DFT results

Compound & System & Theory & Remark & Result \\
\hline
a-In–Ga–Zn–O with cation ratio In:Ga:Zn = 3:1:1 & In atom (bonded to 6 O; 3.64 Å from the defect) at an O vacancy holding two H (charge +2; as one H on metal and a hydroxyl; the missing O was bonded to 2 In and 1 Ga; nearest metals Ga at 1.7 Å, In at 2.3 Å, In at 2.9 Å, In at 3.3 Å and Zn at 3.4 Å) & r2SCAN meta-GGA & such values missed their lab check, which had only other elements; a learned potential made the glass; includes a lasting rearrangement of the glass & C_Q (e²qQ/h) of ¹¹⁵In 82 MHz; asymmetry parameter η of the electric field gradient tensor 0.68 \\
a-In–Ga–Zn–O with cation ratio In:Ga:Zn = 2:1:3 & In atom (with a share of the trapped electrons; neighbours O at 2.10, 2.10 and 2.38 Å; nearest metal Zn at 2.64 Å; 1.61 Å from the defect) at an O vacancy (charge 0; the missing O was bonded to 2 In and 2 Zn; nearest metals In at 1.6 Å, Zn at 1.8 Å, In at 2.3 Å, Zn at 2.5 Å and Zn at 3.4 Å) & HSE06 on r2SCAN geometries & such values missed their lab check, which had only other elements; a learned potential made the glass; the sign means little, as η is near 1 & C_Q (e²qQ/h) of ¹¹⁵In -385 MHz; asymmetry parameter η of the electric field gradient tensor 0.98 \\
a-In–Ga–Zn–O with cation ratio In:Ga:Zn = 1:2:1 & In atom (bonded to 6 O at 2.06 to 2.34 Å), melt-quench model no. 7, without defects & LAK on r2SCAN geometries & such values missed their lab check, which had only other elements; a learned potential made the glass & C_Q (e²qQ/h) of ¹¹⁵In 215 MHz \\
a-In–Ga–Zn–O with cation ratio In:Ga:Zn = 3:2:1 & In atom (with a share of the trapped electrons; neighbours O at 2.16, 2.18, 2.22, 2.33 and 2.50 Å; nearest metal In at 2.90 Å; 1.94 Å from the defect) at an O vacancy (charge 0; the missing O was bonded to 3 In; nearest metals In at 1.9 Å, In at 1.9 Å, In at 2.5 Å, In at 3.0 Å and Ga at 3.4 Å) & r2SCAN meta-GGA & such values missed their lab check, which had only other elements; a learned potential made the glass & C_Q (e²qQ/h) of ¹¹⁵In -207 MHz; asymmetry parameter η of the electric field gradient tensor 0.65 \\
underdense amorphous InGaZnO$_4$ of density 4.75 g/cm³ & In atom (with a share of the trapped electrons; neighbours O at 2.12, 2.13, 2.25, 2.28 and 2.37 Å; nearest metal In at 2.80 Å; 2.38 Å from the defect) at an O vacancy with one H 3.0 Å away (charge -1; as H on metal; the missing O was bonded to 2 In and 1 Zn; the metals nearest to the vacant site are In at 1.4 Å, In at 2.4 Å, Zn at 2.6 Å, Ga at 3.1 Å and In at 3.7 Å) & r2SCAN meta-GGA & such values missed their lab check, which had only other elements; a learned potential made the glass; metals trap two of the electrons, and in HSE06 such forms are almost never as stable as charge +1 & C_Q (e²qQ/h) of ¹¹⁵In 213 MHz; asymmetry parameter η of the electric field gradient tensor 0.59 \\
a-In–Ga–Zn–O with cation ratio In:Ga:Zn = 3:1:2 & In atom (bonded to 6 O; to 5 O without the defect; 2.93 Å from the defect) at an O vacancy (charge +2; the missing O was bonded to 2 In, 1 Ga and 1 Zn; nearest metals In at 1.9 Å, Ga at 2.0 Å, In at 2.6 Å, In at 2.9 Å and Zn at 3.2 Å) & r2SCAN meta-GGA & such values missed their lab check, which had only other elements; a learned potential made the glass; includes a lasting rearrangement of the glass & C_Q (e²qQ/h) of ¹¹⁵In 205 MHz; asymmetry parameter η of the electric field gradient tensor 0.43 \\
amorphous In-Zn oxide (In:Zn = 5:1) & In atom (bonded to 6 O at 2.13 to 2.46 Å), defect-free, quenched sample 7 & LAK on r2SCAN geometries & such values missed their lab check, which had only other elements; a learned potential made the glass & C_Q (e²qQ/h) of ¹¹⁵In 187 MHz \\
amorphous In-Zn mixed oxide with a molar In-to-Zn ratio of 1:5 & In atom (with a share of the trapped electrons; neighbours O at 2.12, 2.15 and 2.20 Å; nearest metal Zn at 2.73 Å; 4.56 Å from the defect) at interstitial H (charge -1; as a hydroxyl; nearest metals Zn at 2.4 Å, Zn at 2.6 Å, Zn at 2.7 Å, Zn at 2.9 Å and Zn at 3.0 Å) & LAK on r2SCAN geometries & such values missed their lab check, which had only other elements; a learned potential made the glass; it may ionize in a larger cell; metals trap two of the electrons, and in HSE06 such forms are almost never as stable as charge +1 & C_Q (e²qQ/h) of ¹¹⁵In -247 MHz; asymmetry parameter η of the electric field gradient tensor 0.58 \\
amorphous In-Ga mixed oxide with a molar In-to-Ga ratio of 1:1 & In atom (bonded to 6 O at 2.13 to 2.36 Å), melt-quench model no. 7, without defects & r2SCAN with semicore states & such values missed their lab check, which had only other elements; a learned potential made the glass & C_Q (e²qQ/h) of ¹¹⁵In -211 MHz \\
amorphous In-Ga mixed oxide with a molar In-to-Ga ratio of 1:2 & In atom (bonded to 6 O; 3.55 Å from the defect) at an O vacancy (charge +2; the missing O was bonded to 2 In and 1 Ga; nearest metals Ga at 2.2 Å, In at 2.5 Å, Ga at 2.5 Å, In at 2.9 Å and In at 3.5 Å) & HSE06 on r2SCAN geometries & such values missed their lab check, which had only other elements; a learned potential made the glass & C_Q (e²qQ/h) of ¹¹⁵In 180 MHz \\
a-In–Ga–Zn–O with cation ratio In:Ga:Zn = 5:1:6 & In atom (bonded to 6 O; 3.94 Å from the defect) at an O vacancy holding one H (charge -1; as H on metal; the missing O was bonded to 4 Zn; nearest metals Zn at 1.8 Å, Zn at 1.9 Å, Zn at 2.1 Å, Zn at 2.1 Å and Ga at 3.5 Å) & r2SCAN meta-GGA & such values missed their lab check, which had only other elements; a learned potential made the glass; it may ionize in a larger cell; metals trap two of the electrons, and in HSE06 such forms are almost never as stable as charge +1 & C_Q (e²qQ/h) of ¹¹⁵In 145 MHz; asymmetry parameter η of the electric field gradient tensor 0.54 \\
amorphous In-Zn mixed oxide with a molar In-to-Zn ratio of 2:1 & In atom (neighbours O at 2.08, 2.12, 2.15 and 2.15 Å; H at 1.85 Å; nearest metal Zn at 3.13 Å; 1.85 Å from the defect) at an O vacancy holding two H (charge 0; as two H on metals; the missing O was bonded to 2 In and 2 Zn; nearest metals Zn at 2.1 Å, In at 2.3 Å, In at 2.5 Å, In at 3.0 Å and Zn at 3.3 Å) & r2SCAN meta-GGA & such values missed their lab check, which had only other elements; a learned potential made the glass; includes a lasting rearrangement of the glass & C_Q (e²qQ/h) of ¹¹⁵In 242 MHz; asymmetry parameter η of the electric field gradient tensor 0.33 \\
a-In–Ga–Zn–O with cation ratio In:Ga:Zn = 4:1:1 & In atom (bonded to 5 O; 3.02 Å from the defect) at interstitial H (charge +1; as a hydroxyl; nearest metals Ga at 2.7 Å, In at 2.7 Å, In at 2.8 Å, In at 2.9 Å and In at 3.0 Å) & HSE06 on r2SCAN geometries & such values missed their lab check, which had only other elements; a learned potential made the glass; includes a lasting rearrangement of the glass & C_Q (e²qQ/h) of ¹¹⁵In 235 MHz \\
amorphous In-Ga mixed oxide with a molar In-to-Ga ratio of 2:1 & In atom (neighbours O at 2.09, 2.09, 2.28, 2.31 and 2.40 Å; H at 1.89 Å; nearest metal Ga at 2.99 Å; 1.89 Å from the defect) at interstitial H (charge -1; as H on metal; nearest metals In at 1.9 Å, In at 2.0 Å, In at 2.3 Å, Ga at 3.2 Å and In at 3.3 Å) & r2SCAN meta-GGA & such values missed their lab check, which had only other elements; a learned potential made the glass; usually not the lowest form at this charge & C_Q (e²qQ/h) of ¹¹⁵In 192 MHz; asymmetry parameter η of the electric field gradient tensor 0.10 \\
a-In–Ga–Zn–O with cation ratio In:Ga:Zn = 10:1:1 & In atom (bonded to 5 O; 2.76 Å from the defect) at interstitial H (charge -1; as H on metal; nearest metals In at 1.8 Å, Zn at 2.2 Å, In at 2.8 Å, In at 3.2 Å and In at 3.2 Å) & r2SCAN meta-GGA & such values missed their lab check, which had only other elements; a learned potential made the glass; usually not the lowest form at this charge; includes a lasting rearrangement of the glass; the sign means little, as η is near 1 & C_Q (e²qQ/h) of ¹¹⁵In 279 MHz; asymmetry parameter η of the electric field gradient tensor 0.96 \\
a-In–Ga–Zn–O with cation ratio In:Ga:Zn = 2:3:1 & In atom (bonded to 6 O at 2.08 to 2.47 Å), melt-quench model no. 8, without defects & r2SCAN with semicore states & such values missed their lab check, which had only other elements; a learned potential made the glass & C_Q (e²qQ/h) of ¹¹⁵In -276 MHz \\